## theta-Al2O3 (001) slab model (space group C2/m, 6 cation layers, no substrate), (2×1) cell, 2 × (O replaced by 2 F) on each face per 34 Å² cell, indexed on a 11.8 × 2.9 × 5.6 Å cell
r2SCAN+rVV10 results
remark: not checked against measurements
oxygen-to-fluorine substitution energy of the bare film per O replaced by 2 F (reactant HF, byproduct H2O, negative if favorable): -3.148 eV
Δ(E_vac − E_VBM) relative to the bare film (bulk VBM, mean of the two faces): 0.02 eV

## diamond (C), (Mg_C–V_C) defect complex, charge -1, spin 3/2, about C2h symmetry, nucleus: Mg with 6 C at 2.06 to 2.09 Å, part of the defect, 2.08 Å from the atom with the most spin
PBEsol on HSE06 geometries results
remark: the ground state is unsure; not a gapped ground state in this method; the isotropic part lacks core polarization
²⁵Mg isotropic hyperfine coupling constant: 3.94 MHz
²⁵Mg axial hyperfine parameter b (A∥ = a + 2b): -1.77 MHz